Calculations on Mg single atom + V_S(top) in free-standing 1T-TiS2 monolayer (adsorbed from below) with r²SCAN+rVV10 (remark: the spin state depends on the k-mesh) yield a Hirshfeld moment of Mg of 0.00 μB and a net spin moment of 3.47 μB.

With r²SCAN+rVV10, we obtain for Mg single atom + V_Se(top) in free-standing 1T-HfSe2 monolayer (as adsorbed, incident from above) (remark: the spin state depends on the k-mesh) a Hirshfeld moment of Mg of 0.00 μB and a net spin moment of 2 μB.